Calculations on a Si substitutional on Al (SiAl) in Al1 Fe2 Zn1 (space group #123) (1 of 8 replaced) with DFT-PBEsol yield an a-axis lattice constant of 3.623 Å, a cell length c of 3.658 Å, an average distance from the dopant site to its 12 nearest neighbors of 2.541 Å and a relative change in mean atomic volume of -0.748 %.
Calculations on a Sb substitutional on P (SbP) (site 3 of 3) in In7 N1 P6 (space group #8) (1 of 12 replaced) with r2SCAN+rVV10 yield a substitutional energy of 0.71 eV.
Calculations on a Te substitutional on Fe (TeFe) in ferric oxide (space group #167) (1 of 16 replaced) with DFT-r2SCAN (remark: doubtful: the cells may be in different spin or electronic states, so their differences needn't come from the stated change) yield a substitutional energy of -4.34 eV.
With DFT-PBEsol, we obtain for Al6 Cr5 (space group #71) (remark: not the ground state) a V/N of 14.4 Å3/atom.
Calculations on Ba2 Ga2 Ge2 Pb1 Pt2 Sn1 (space group #5) with TM (remark: doubtful: it includes the strain energy of another functional's geometry) yield a mixing energy relative to BaPtGaSnGe and BaPtGaPbGe in the Aem2 structure of 1.984 meV per atom.
Calculations on a Na substitutional on Zn (NaZn) in ecandrewsite (zinc metatitanate) (1 of 8 replaced) with optB88-vdW yield a theoretical maximum gap around the Fermi energy of 3.099 eV and a theoretical energy gap between occupied and unoccupied states of 0.000 eV. When undoped ZnTiO3 (R-3) is measured, the band gap is 3.1 eV.
With DFT-PBEsol, we obtain for neutral O at an interstitial site (Oᵢ) in Au1 K1 Mg1 Se2 (space group #13) (30-atom cell, chemical potentials of the pure elements) (remark: doubtful: it relaxed to a cell whose proportions differ from the given one's by over 8%) a formation enthalpy of -1.14 eV.
With sX-LDA, we obtain for the (010) surface of RuPSe (space group P21/c) (11.8 Å film) (remark: doubtful: the gap is so narrow that the bands may be crossed or inverted) a theoretical minimum direct energy gap of 0.671 eV.
Calculations on AuSnSb (space group P213) with DFT-r2SCAN yield an a-axis lattice constant of 6.687 Å.
With optPBE-vdW, we obtain for TaNi6Ga (space group P4/mmm) a density of states within about 0.4 eV of the Fermi energy of 0.402 states/eV per atom.
Calculations on an Ag substitutional on Rh (AgRh) in Hf1 Mo1 Rh1 Zr1 (space group #216) (1 of 8 replaced) with DFT-PBEsol yield a substitutional energy of 1.52 eV.
With DFT-r2SCAN, we obtain for the Sn1 Te3(110) surface (space group #123) (d_slab = 18.9 Å) (remark: doubtful) a specific surface energy of 0.13 J m-2.
Calculations on a Hf substitutional on Nb (HfNb) in Mo5 Nb2 Ta1 (space group #139) (1 of 8 replaced) with PET-MAD-S 1.6 (machine-learned potential) yield a substitutional energy of -0.01 eV.
With r2SCAN+D3(BJ)+SOC, we obtain for the Ge1 Pt1 Sr1(001) surface (space group #198) (d_slab = 9.9 Å) a theoretical energy gap of 0.00 eV.
Calculations on the Ni1 O2 Pt1(11-20) surface (space group #166) (d_slab = 8.5 Å) with PET-OMat-S (machine-learned potential) (remark: not the ground state) yield a specific surface energy of 1.09 J m-2.
Calculations on a (100) film of Al1 Ba1 Ga3 (t ≈ 11 Å, outermost Al atoms replaced with Mg) with DFT-HSE06 yield a theoretical energy gap of 0.00 eV.